Computed values

Task: estimate the DFT-LDA result for ordered Mg0.2Cd0.8Se0.4Te0.6 in R3m, No. 160.
Answer: hole conductivity effective mass (directional harmonic mean) 0.199 m_e

Q: What does HSE give for a neutral vacant Ge site (Va_{Ge}) in SnHfGe2O7 in C2, No. 5 (33-atom supercell)?
A: The mean outward displacement of first-shell atoms from the defect site is 0.424 Å and the maximum host-atom displacement is 1.546 Å.

Q: What does r²SCAN give for the (001) surface of AgCuO2 in P21/c (12.0 Å film)?
A: The surface formation energy is 1.13 J/m^2.

Q: What does HISS give for a 2D sheet of ordered In0.5Al0.5Cl3?
A: The calculated largest energy gap near the Fermi level is 6.119 eV and the calculated E_LUMO − E_HOMO is 6.119 eV.